Calculated properties

Within PBEsol, AuAgF6 (No. 148) is found to have a polycrystalline shear modulus in the Voigt-Reuss-Hill approximation of 7.63 GPa, a VRH-averaged elastic modulus E of 19.50 GPa, an elastic modulus C11 of 23.87 GPa, an elastic modulus C12 of 2.98 GPa, an elastic modulus C13 of 14.65 GPa and an elastic modulus C33 of 31.26 GPa. HfZrMo2N4 (P2/m) was studied in PET-MAD-S 1.6 (machine-learned potential), where its polycrystalline shear modulus in the Voigt-Reuss-Hill approximation equals 169.1 GPa, its VRH-averaged elastic modulus E equals 421.1 GPa, its VRH Poisson's ratio equals 0.245, its aggregate compressional wave velocity VP equals 7.185 km/s, its polycrystalline transverse sound velocity equals 4.173 km/s and its Debye characteristic temperature from elastic data equals 618.6 K. Within SevenNet-l3i5 (machine-learned potential), Hf3Ru2Cu (No. 123) is found to have a polycrystalline shear modulus in the Voigt-Reuss-Hill approximation of 34.01 GPa, a VRH-averaged elastic modulus E of 95.30 GPa, an elastic modulus C11 of 206.0 GPa, an elastic modulus C12 of 140.1 GPa, an elastic modulus C13 of 138.6 GPa and an elastic modulus C33 of 200.2 GPa. Within MACE-MPA-0 (machine-learned potential), ZrTiVN3 (No. 44) is found to have a polycrystalline shear modulus in the Voigt-Reuss-Hill approximation of 95.76 GPa, a VRH-averaged elastic modulus E of 253.1 GPa, a VRH Poisson's ratio of 0.321, an aggregate compressional wave velocity VP of 7.627 km/s, a polycrystalline transverse sound velocity of 3.914 km/s and a Debye characteristic temperature from elastic data of 600.4 K. Within SevenNet-l3i5 (machine-learned potential), CdLaPt2Al2 (No. 164) is found to have a polycrystalline shear modulus in the Voigt-Reuss-Hill approximation of 23.91 GPa, a VRH-averaged elastic modulus E of 66.45 GPa, an elastic modulus C11 of 161.4 GPa, an elastic modulus C12 of 110.9 GPa, an elastic modulus C13 of 73.42 GPa and an elastic modulus C33 of 107.1 GPa. Within rev-vdW-DF2, IrTeI (No. 156) is found to have a polycrystalline shear modulus in the Voigt-Reuss-Hill approximation of 20.36 GPa, a VRH-averaged elastic modulus E of 51.12 GPa, an elastic modulus C11 of 121.8 GPa, an elastic modulus C12 of 39.36 GPa and an elastic modulus C13 of 22.50 GPa. Within MACE-MPA-0 (machine-learned potential), Nb4Mo3Pt (No. 47) is found to have a polycrystalline shear modulus in the Voigt-Reuss-Hill approximation of 79.73 GPa, a VRH-averaged elastic modulus E of 215.1 GPa, a VRH Poisson's ratio of 0.349, an aggregate compressional wave velocity VP of 5.718 km/s, a polycrystalline transverse sound velocity of 2.755 km/s and a Debye characteristic temperature from elastic data of 359.4 K. KClF2 (No. 166) was studied in SevenNet-l3i5 (machine-learned potential), where its polycrystalline shear modulus in the Voigt-Reuss-Hill approximation equals 5.73 GPa, its VRH-averaged elastic modulus E equals 15.75 GPa, its elastic modulus C11 equals 35.72 GPa, its elastic modulus C12 equals 12.73 GPa, its elastic modulus C13 equals 14.14 GPa and its elastic modulus C33 equals 33.47 GPa. Pt2Cu3Ni3 (Fmmm) was studied in EAM (force field), where its polycrystalline shear modulus in the Voigt-Reuss-Hill approximation equals 62.36 GPa, its VRH-averaged elastic modulus E equals 168.6 GPa, its highest phonon frequency at q = 0 for the cell used in the calculation equals 288.3 cm^-1, its enthalpy of mixing ΔH_mix from the Pm-3m end members PtNi3 and PtCu3 equals 5.099 meV per atom, its VRH Poisson's ratio equals 0.352 and its aggregate compressional wave velocity VP equals 4.492 km/s. Within SevenNet-l3i5+D3(BJ) (machine-learned potential), ordered Al0.5In0.5GaO3 (No. 8) is found to have a polycrystalline shear modulus in the Voigt-Reuss-Hill approximation of 43.71 GPa, a VRH-averaged elastic modulus E of 107.2 GPa, a highest phonon frequency at q = 0 for the cell used in the calculation of 713.8 cm^-1, an enthalpy of mixing ΔH_mix from the Cmc21 end members InGaO3 and AlGaO3 of 30.20 meV per atom and a VRH Poisson's ratio of 0.227. Within PBEsol, Ba2CdWO6 (I4/m) is found to have a polycrystalline shear modulus in the Voigt-Reuss-Hill approximation of 37.80 GPa, a VRH-averaged elastic modulus E of 103.5 GPa, an elastic modulus C11 of 198.7 GPa, an elastic modulus C12 of 87.05 GPa and an elastic modulus C13 of 100.7 GPa. PbCdSnS3 (No. 156) was studied in PET-OMat-S (machine-learned potential), where its polycrystalline shear modulus in the Voigt-Reuss-Hill approximation equals 20.33 GPa, its VRH-averaged elastic modulus E equals 54.53 GPa, its elastic modulus C11 equals 80.54 GPa, its elastic modulus C12 equals 45.23 GPa, its elastic modulus C13 equals 45.05 GPa and its elastic modulus C33 equals 83.81 GPa. Within PET-OMAD-S (machine-learned potential), VW3CN3 (No. 187) is found to have a polycrystalline shear modulus in the Voigt-Reuss-Hill approximation of 191.7 GPa, a VRH-averaged elastic modulus E of 487.9 GPa, an elastic modulus C11 of 578.2 GPa, an elastic modulus C12 of 214.8 GPa, an elastic modulus C13 of 231.7 GPa and an elastic modulus C33 of 725.0 GPa. Within PET-OMat-S (machine-learned potential), TaAgAl (No. 107) is found to have a polycrystalline shear modulus in the Voigt-Reuss-Hill approximation of 48.09 GPa, a VRH-averaged elastic modulus E of 128.7 GPa, an elastic modulus C11 of 246.9 GPa, an elastic modulus C12 of 46.15 GPa, an elastic modulus C13 of 115.4 GPa and an elastic modulus C33 of 149.6 GPa. Y2Pt2Ni (Immm) was studied in PET-OMat-S (machine-learned potential), where its polycrystalline shear modulus in the Voigt-Reuss-Hill approximation equals 35.23 GPa, its VRH-averaged elastic modulus E equals 96.36 GPa, its VRH Poisson's ratio equals 0.368, its aggregate compressional wave velocity VP equals 4.016 km/s, its polycrystalline transverse sound velocity equals 1.838 km/s and its Debye characteristic temperature from elastic data equals 227.3 K. Cs5AuO2Te (No. 123) was studied in PBEsol, where its polycrystalline shear modulus in the Voigt-Reuss-Hill approximation equals 8.27 GPa, its VRH-averaged elastic modulus E equals 21.86 GPa, its elastic modulus C11 equals 35.25 GPa, its elastic modulus C12 equals 8.82 GPa and its elastic modulus C13 equals 13.03 GPa. Within PBEsol, ordered Cd0.25Hg0.25Zn0.5Se (No. 38) is found to have a polycrystalline shear modulus in the Voigt-Reuss-Hill approximation of 20.41 GPa, a VRH-averaged elastic modulus E of 54.79 GPa, a VRH Poisson's ratio of 0.342, an aggregate compressional wave velocity VP of 3.691 km/s and a polycrystalline transverse sound velocity of 1.808 km/s. FeIn2 (No. 69) was studied in SevenNet-l3i5 (machine-learned potential) (remark: not the ground state), where its polycrystalline shear modulus in the Voigt-Reuss-Hill approximation equals 21.67 GPa, its VRH-averaged elastic modulus E equals 58.66 GPa, its highest phonon frequency at q = 0 for the cell used in the calculation equals 197.2 cm^-1, its VRH Poisson's ratio equals 0.354, its aggregate compressional wave velocity VP equals 3.443 km/s and its polycrystalline transverse sound velocity equals 1.637 km/s. Ca2Mg4PdPt3 (No. 38) was studied in PET-OMat-S (machine-learned potential), where its polycrystalline shear modulus in the Voigt-Reuss-Hill approximation equals 22.86 GPa, its VRH-averaged elastic modulus E equals 61.76 GPa, its highest phonon frequency at q = 0 for the cell used in the calculation equals 330.8 cm^-1, its enthalpy of mixing ΔH_mix from the I4/mmm end members CaMg2Pt2 and CaMg2Pd2 equals 0.464 meV per atom, its VRH Poisson's ratio equals 0.351 and its aggregate compressional wave velocity VP equals 3.813 km/s. TiTaW4 (No. 65) was studied in EAM (force field), where its polycrystalline shear modulus in the Voigt-Reuss-Hill approximation equals 118.3 GPa, its VRH-averaged elastic modulus E equals 305.1 GPa, its VRH Poisson's ratio equals 0.289, its aggregate compressional wave velocity VP equals 4.947 km/s, its polycrystalline transverse sound velocity equals 2.694 km/s and its Debye characteristic temperature from elastic data equals 352.4 K. TiIr (No. 63) was studied in PET-OMat-S (machine-learned potential), where its polycrystalline shear modulus in the Voigt-Reuss-Hill approximation equals 77.61 GPa, its VRH-averaged elastic modulus E equals 207.9 GPa, its VRH Poisson's ratio equals 0.340, its aggregate compressional wave velocity VP equals 4.917 km/s, its polycrystalline transverse sound velocity equals 2.423 km/s and its Debye characteristic temperature from elastic data equals 327.8 K. ordered BaPtZn0.5Cd0.5 (No. 12) was studied in PET-MAD-S 1.6 (machine-learned potential), where its polycrystalline shear modulus in the Voigt-Reuss-Hill approximation equals 17.86 GPa, its VRH-averaged elastic modulus E equals 48.17 GPa, its highest phonon frequency at q = 0 for the cell used in the calculation equals 181.2 cm^-1, its enthalpy of mixing ΔH_mix from the P63/mmc end members BaPtZn and BaPtCd equals -1.644 meV per atom, its VRH Poisson's ratio equals 0.349 and its aggregate compressional wave velocity VP equals 2.997 km/s. HfZrZn (P63/mmc) was studied in PET-OMat-S (machine-learned potential), where its polycrystalline shear modulus in the Voigt-Reuss-Hill approximation equals 41.07 GPa, its VRH-averaged elastic modulus E equals 107.6 GPa, its elastic modulus C11 equals 154.8 GPa, its elastic modulus C12 equals 92.80 GPa, its elastic modulus C13 equals 54.18 GPa and its elastic modulus C33 equals 145.5 GPa. Within PET-OMAD-S (machine-learned potential), NbVRuC (No. 187) is found to have a polycrystalline shear modulus in the Voigt-Reuss-Hill approximation of 83.19 GPa, a VRH-averaged elastic modulus E of 224.7 GPa, an elastic modulus C11 of 408.8 GPa, an elastic modulus C12 of 157.0 GPa, an elastic modulus C13 of 169.4 GPa and an elastic modulus C33 of 442.9 GPa.